| crystal | space group | system | theory | remark | result |
|---|---|---|---|---|---|
| BeCd2O3 | Cmc21, No. 36 | Li atom occupying a Be lattice site, in the growth that favours it most | r2SCAN with HSE06 band edges | - | formation energy at the VBM for charge state +1 1.31 eV; formation energy at the VBM for charge state 0 1.80 eV; formation energy at the VBM for charge state -1 2.50 eV |
| SrCa8As6 | R-3 | Li on Ca's site, site 18f at 0.0 0.34 0.78, in the growth that favours it most | r2SCAN+rVV10 with HSE06 band edges | - | formation energy at the VBM for charge state +1 2.24 eV; formation energy at the VBM for charge state 0 1.49 eV; formation energy at the VBM for charge state -1 1.53 eV |
| La2O6RhY | P21/c, No. 14 | antisite Y on the La sublattice, in the growth that favours it most | r2SCAN with HSE06 band edges | - | formation energy at the VBM for charge state 0 0.63 eV |
| Sr6Y2Al4O15 | C2 | Sr vacancy, site 4c at 0.16 0.56 0.97, in the growth that favours it most | r2SCAN with HSE06 band edges | further charges may be stable | formation energy at the VBM for charge state -1 4.40 eV; formation energy at the VBM for charge state -2 6.06 eV |
| As3Ga5S3 | Pmm2, No. 25 | interstitial As, in the growth that favours it most | r2SCAN with HSE06 band edges | - | formation energy at the VBM for charge state -1 3.23 eV |
| SrSi7N10 | Pc | N on Si's site, site 2a at 0.65 0.38 0.28, in the growth that favours it most | r2SCAN with HSE06 band edges | further charges may be stable | formation energy at the VBM for charge state +1 7.38 eV; formation energy at the VBM for charge state 0 8.70 eV; formation energy at the VBM for charge state -1 11.33 eV; formation energy at the VBM for charge state -2 14.50 eV; formation energy at the VBM for charge state -3 18.26 eV |
| Ba2GaTe5Y | Cmc21, No. 36 | Ga vacancy, in the growth that favours it most | r2SCAN+rVV10 with HSE06 band edges | further charges may be stable | formation energy at the VBM for charge state +1 0.52 eV; formation energy at the VBM for charge state -1 1.75 eV; formation energy at the VBM for charge state -2 2.84 eV; formation energy at the VBM for charge state -3 3.78 eV |
| chalcopyrite AgGaSe2 | I-42d | Mg on Ga's site, in the growth that favours it most | r2SCAN with HSE06 band edges | further charges may be stable | formation energy at the VBM for charge state +1 1.52 eV; formation energy at the VBM for charge state -1 0.97 eV |
| Au3Bi4La3 | I-43d, No. 220 | Te atom occupying a Bi lattice site, in the growth that favours it most | r2SCAN+rVV10 with HSE06 band edges | - | formation energy at the VBM for charge state +1 0.07 eV; formation energy at the VBM for charge state 0 0.83 eV |
| CuLa3O2S3 | Pnma, No. 62 | antisite La on the Cu sublattice, in the growth that favours it most | r2SCAN with HSE06 band edges | further charges may be stable | formation energy at the VBM for charge state +2 1.90 eV |
| Se3SiSn | P21/c, No. 14 | Sn vacancy, in the growth that favours it most | r2SCAN+rVV10 with HSE06 band edges | further charges may be stable | formation energy at the VBM for charge state 0 1.45 eV; formation energy at the VBM for charge state -1 1.83 eV; formation energy at the VBM for charge state -2 2.43 eV |
| cesium hexafluorozirconate | P-3m1, No. 164 | Sr atom occupying a Cs lattice site, in the growth that favours it most | r2SCAN with HSE06 band edges | further charges may be stable | formation energy at the VBM for charge state +1 -6.00 eV; formation energy at the VBM for charge state 0 1.11 eV; formation energy at the VBM for charge state -1 10.81 eV |
| chalcopyrite silver aluminum sulfide | I-42d, No. 122 | S vacancy, in the growth that favours it most | r2SCAN with HSE06 band edges | - | formation energy at the VBM for charge state +2 0.14 eV; formation energy at the VBM for charge state 0 2.05 eV; formation energy at the VBM for charge state -1 4.69 eV; formation energy at the VBM for charge state -2 8.60 eV |
| zirconium disulfide | R-3m, No. 166 | P atom occupying a S lattice site, site 6c at 0 0 0.38, in the growth that favours it most | r2SCAN+rVV10 with HSE06 band edges | - | formation energy at the VBM for charge state +1 1.66 eV; formation energy at the VBM for charge state 0 2.03 eV; formation energy at the VBM for charge state -1 2.64 eV |
| InGeSe | R-3m | Sb on Se's site, in the growth that favours it most | r2SCAN+rVV10 with HSE06 band edges | - | formation energy at the VBM for charge state 0 1.16 eV; formation energy at the VBM for charge state -1 1.19 eV |
| Bi2CaO4 | C2/c, No. 15 | Cl atom occupying an O lattice site, site 8f at 0.1 0.06 0.28, in the growth that favours it most | r2SCAN with HSE06 band edges | - | formation energy at the VBM for charge state +1 -0.99 eV; formation energy at the VBM for charge state 0 2.21 eV; formation energy at the VBM for charge state -1 5.07 eV |
| orthorhombic iron disilicide | - | P atom occupying a Si lattice site, site 16g at 0.13 0.23 0.45, in the growth that favours it most | r2SCAN with HSE06 band edges | further charges may be stable | formation energy at the VBM for charge state +1 -0.20 eV; formation energy at the VBM for charge state 0 1.26 eV |
| CuInS4Si | I-4, No. 82 | Si vacancy, in the growth that favours it most | r2SCAN with HSE06 band edges | further charges may be stable | formation energy at the VBM for charge state -4 11.19 eV |
| AgAlCdTe3 | Cm, No. 8 | interstitial H atom, in the growth that favours it most | r2SCAN+rVV10 with HSE06 band edges | - | formation energy at the VBM for charge state +1 1.21 eV; formation energy at the VBM for charge state -1 2.06 eV |
| Bi2DyIO4 | P4/mmm, No. 123 | O vacancy, in the growth that favours it most | r2SCAN with HSE06 band edges | - | formation energy at the VBM for charge state +2 -1.99 eV; formation energy at the VBM for charge state 0 1.75 eV |
| AgAl3As2Se2 | P-4m2, No. 115 | Se vacancy, in the growth that favours it most | r2SCAN with HSE06 band edges | - | formation energy at the VBM for charge state +2 1.52 eV; formation energy at the VBM for charge state 0 1.80 eV; formation energy at the VBM for charge state -1 2.98 eV; formation energy at the VBM for charge state -2 4.81 eV |
| magnesium germanium nitride | I-42d, No. 122 | Ge vacancy, in equilibrium with the phases into which the crystal would decompose | r2SCAN with HSE06 band edges | - | formation energy at the VBM for charge state -3 16.69 eV; formation energy at the VBM for charge state -4 20.54 eV |
| indium gallium zinc oxide | R3m, No. 160 | interstitial O, in the growth that favours it most | r2SCAN with HSE06 band edges | - | formation energy at the VBM for charge state +2 2.68 eV; formation energy at the VBM for charge state +1 1.68 eV; formation energy at the VBM for charge state 0 2.91 eV; formation energy at the VBM for charge state -2 8.13 eV |
| AlPSeZn | R3m, No. 160 | Al vacancy, in the growth that favours it most | r2SCAN with HSE06 band edges | further charges may be stable | formation energy at the VBM for charge state -3 8.29 eV |